## tetragonal TlFe4S4 (I4/mmm, tetragonal)
r²SCAN+rVV10 results
magnetic moment per atom: 0.00 Bohr magnetons per atom

## MnSnO4 (P2/c)
r2SCAN meta-GGA results
ΔH_f: -1.89 eV atom⁻¹

## tetragonal La2CuMnO6 (I4/m, tetragonal)
r2SCAN meta-GGA results
cell volume per atom: 11.6 Å³ per atom

## monoclinic P2O2F4 (Cm, monoclinic)
PBE+D3 results
crystal density: 2.12 g/cm^3

## rhombohedral Sr3Rh4As4 (R3, rhombohedral)
r2SCAN meta-GGA results
magnetic moment per atom: 0.00 Bohr magnetons per atom

## trigonal SrBe2As2 (P-3m1, trigonal)
r2SCAN meta-GGA results
magnetic moment per atom: 0.00 Bohr magnetons per atom

## orthorhombic TbNiPtGe (Pna2_1, orthorhombic)
DFT (PBE) results
remark: 4f moments left out
magnetic moment per atom: 0.00 Bohr magnetons per atom

## monoclinic CN2S2Cl (P2_1/c, monoclinic)
r²SCAN+D4 results
ΔH_f: 0.17 eV atom⁻¹